Calculated properties

1. Hf2SnO6 [Pbcn]: an optimally tuned hybrid (PBE-based, with a spin-orbit correction) calculated smallest vertical gap minus fundamental gap at the optimally tuned hybrid level 0.00 eV